{"formula": "sodium orthostannate", "sg": "P1̄", "xc": "PBE", "calculated direct band gap [eV]": 2.01}
{"formula": "LaNiP", "sg": "I41md", "xc": "r²SCAN", "enthalpy of formation [eV/atom]": -1.27}
{"formula": "GaCrVO₄", "sg": "Imma", "xc": "r²SCAN+U", "net spin moment [μB/atom]": 0.00}
{"formula": "lithium permanganate", "sg": "Cmcm", "xc": "r²SCAN", "net spin moment [μB/atom]": 0.00}
{"formula": "dolomite-type BaTi(BO3)2", "sg": "R-3", "xc": "r²SCAN", "shear modulus of elasticity [GPa]": 47, "E [GPa]": 124}
{"formula": "SrMgCoIn₄", "sg": "P4/mmm", "xc": "r²SCAN", "net spin moment [μB/atom]": 0.00}
{"formula": "RbBiO2", "sg": "C2/c", "xc": "r²SCAN", "net spin moment [μB/atom]": 0.00}
{"formula": "IrMoO4", "sg": "P21", "xc": "r²SCAN", "enthalpy of formation [eV/atom]": -1.50}
{"formula": "Cs₂Fe₂AsP", "sg": "P4mm", "xc": "r²SCAN", "density [g/cm³]": 3.85, "decomposition energy ΔEd (compound minus competing phases) [meV/atom]": 42, "cohesive energy of the solid [eV/atom]": 3.22, "N(EF) [per eV per atom]": 0.66}
{"formula": "Cr2TeO6", "sg": "P42/mnm", "xc": "r²SCAN+rVV10", "calculated band gap [eV]": 1.73}
{"formula": "orthorhombic perovskite NaVF₃", "xc": "r²SCAN+U+rVV10", "average volume per atom [Å³/atom]": 12.0}
{"formula": "MnFeO₃(OH)", "sg": "Pc", "xc": "r²SCAN+U", "enthalpy of formation [eV/atom]": -1.63}
{"formula": "Li₂PtS₂", "sg": "Immm", "xc": "DD-r²SCANH with spin-orbit coupling", "calculated band gap [eV]": 2.32}
{"formula": "Mn₂SnSb", "sg": "P6̄m2", "xc": "r²SCAN", "maximum local moment m_max [μB]": 3.76, "Js [T]": 0.00, "Fermi-level spin polarization magnitude [%]": 0.0, "ferromagnetic stabilization energy relative to the lowest competing magnetic order [meV per magnetic atom]": -21.6}
{"formula": "MnClF2", "sg": "P4/mmm", "xc": "r²SCAN", "average volume per atom [Å³/atom]": 17.2}
{"formula": "Fe₃Se₅S", "sg": "P2/m", "xc": "r²SCAN", "enthalpy of formation [eV/atom]": -0.32}
{"formula": "ZrIBr", "sg": "P2₁/m", "xc": "r²SCAN+rVV10", "density [g/cm³]": 5.72, "cohesive energy of the solid [eV/atom]": 4.22}
{"formula": "LuNpO₄", "sg": "P4/mmm", "xc": "r²SCAN", "density [g/cm³]": 10.78, "decomposition energy ΔEd (compound minus competing phases) [meV/atom]": -6, "cohesive energy of the solid [eV/atom]": 6.92}
{"formula": "chalcopyrite CGSe", "sg": "I4̄2d", "xc": "r²SCAN+rVV10", "incompressibility [GPa]": 73, "lab value": "bulk modulus 71 GPa (chalcopyrite)"}
{"formula": "TeO₂F₂", "sg": "R3̄c", "xc": "r²SCAN", "average volume per atom [Å³/atom]": 12.2}
{"formula": "NaAgSnSe₂", "sg": "P3̄m1", "xc": "HSEsol", "enthalpy of formation [eV/atom]": -0.47}
{"formula": "Sr₃FeAlO₇", "sg": "I4mm", "xc": "r²SCAN", "maximum local moment m_max [μB]": 2.67, "Js [T]": 0.30, "Fermi-level spin polarization magnitude [%]": 58, "ferromagnetic stabilization energy relative to the lowest competing magnetic order [meV per magnetic atom]": 6}
{"formula": "CrMoF₆", "sg": "R3̄", "xc": "r²SCAN", "net spin moment [μB/atom]": 0.00}
{"formula": "OsNb₄N₃H₂", "sg": "P6̄m2", "case": "NM calculation", "xc": "r²SCAN", "enthalpy of formation [eV/atom]": -0.71}